Computed values

compound  space group  functional  energy relative to the composition-weighted average of Ca4GeSe5 and Ca4GeTe5 in their I4 forms [meV per atom]
Ca4GeTe4Se  I4  hybrid DFT (HSE06)  9.459